TaW2CN2 in Cm, P_N (next to 3 Ta and 3 W), x_P = 8.33% by PBE => DOS near EF (about ±0.4 eV) 0.281 states/eV per atom
La2CuAl7 in P4mm, Fe_Cu, sublattice concentration 1/4 by r2SCAN+rVV10 => DOS near EF (about ±0.4 eV) 0.346 states/eV per atom
δ-Pd2Al3 in P-3m1 by r2SCAN => DOS near EF (about ±0.4 eV) 0.224 states/eV per atom
rock-salt LaAs, Ca_La, x_Ca = 12.5% by revPBE+D3(BJ) => DOS near EF (about ±0.4 eV) 0.311 states/eV per atom
cubic Laves phase DyAl2, Hg_Al, x_Hg = 25% by PBE (remark: doubtful) => DOS near EF (about ±0.4 eV) 1.625 states/eV per atom, spin polarization P close to the Fermi level -62.82 %
Hf3Zr2SnO2 in C2 by SCAN => DOS near EF (about ±0.4 eV) 0.554 states/eV per atom
TaP in P-6m2, Te substituting for P, under -1.2% of biaxial strain in the (0001) plane, 25% Te by PBE => DOS near EF (about ±0.4 eV) 0.340 states/eV per atom
alpha-SnO in P4/nmm, N substituting for O, 1 in 16 by PBE+D3(BJ) => DOS near EF (about ±0.4 eV) 0.095 states/eV per atom